First-principles data

(101) CaLa₄N₄ surface [I4/m, No. 87], 8.9 Å thin film
functional: GGA-PBEsol
γ_surf: 0.68 J/m2

(100) B₂NP surface [Pmn2₁, No. 31], 4.3 Å thin film
functional: r2SCAN+D3(BJ)-ATM
γ_surf: 0.95 J/m2

(001) Ni₄Al surface [I4/m, No. 87], 5.3 Å thin film
functional: r2SCAN+rVV10
γ_surf: 2.77 J/m2

(010) Ag₃SF₂ surface [Immm, No. 71], 7.3 Å thin film
functional: optB88-vdW
remark: doubtful: it includes the strain energy of another functional's geometry
γ_surf: 0.50 J/m2

(110) Zr₂NbBi surface [P4/mmm, No. 123], 10.4 Å thin film
functional: r2SCAN+SOC
remark: doubtful: it includes the strain energy of another functional's geometry
γ_surf: 1.28 J/m2

CuIn2AsTe2 [I-4m2], (100) surface, 8.7 Å film
functional: PBEsol+D3(BJ)
remark: doubtful: it includes the strain energy of another functional's geometry
γ_surf: 0.74 J/m2

Y3Sc2 [R-3m], (11-20) surface, 3.4 Å film
functional: LDA
remark: doubtful: it includes the strain energy of another functional's geometry
γ_surf: 1.36 J/m2

(111) L12 MnPd₃ surface [Pm3̄m, No. 221], 8.9 Å thin film
functional: HISS
remark: doubtful: it includes the strain energy of another functional's geometry
γ_surf: 1.25 J/m2